intermetallic Fe2Pt3Au (space group #123) by DFT (r2SCAN) → mean Bader basin volume (Fe) 9.8 Å³, mean Bader basin volume (Pt) 17.5 Å³, mean Bader basin volume (Au) 16.6 Å³
sodium copper hafnium selenide NaCuHfSe3 (space group #62) by DFT (r2SCAN) → mean Bader basin volume (Na) 9.9 Å³, mean Bader basin volume (Cu) 13.4 Å³, mean Bader basin volume (Hf) 13.2 Å³, mean Bader basin volume (Se) 32.3 Å³
Fe2DySiC (space group #63) by DFT (r2SCAN) → mean Bader basin volume (Dy) 14.4 Å³, mean Bader basin volume (Fe) 12.2 Å³, mean Bader basin volume (Si) 16.1 Å³, mean Bader basin volume (C) 12.7 Å³
calcium thorium hydride Ca2ThH8 (space group #71) by DFT (r2SCAN) → mean Bader basin volume (Ca) 12.8 Å³, mean Bader basin volume (Th) 19.6 Å³, mean Bader basin volume (H) 8.9 Å³